DFT results

Within r²SCAN, orthorhombic Ca3Au4Zn4 (space group Immm, No. 71) is found to have a mean Bader charge (Ca) of 1.45 e, a mean Bader charge (Au) of -1.20 e and a mean Bader charge (Zn) of 0.12 e.
triclinic C20H20CdN2O8 (space group P-1, No. 2) was studied in r2SCAN+rVV10, where its mean Bader charge (N) equals -1.33 e, its mean Bader charge (H) equals 0.19 e, its mean Bader charge (Cd) equals 1.37 e, its mean Bader charge (C) equals 0.37 e and its mean Bader charge (O) equals -1.24 e.
Within r²SCAN, orthorhombic Ca3Co2Ge7 (space group Cmmm, No. 65) is found to have a mean Bader charge (Ca) of 1.36 e, a mean Bader charge (Co) of -0.46 e and a mean Bader charge (Ge) of -0.45 e.
Within r²SCAN, orthorhombic BaAg5In7 (space group Imm2, No. 44) is found to have a mean Bader charge (Ba) of 1.17 e, a mean Bader charge (Ag) of -0.31 e and a mean Bader charge (In) of 0.05 e.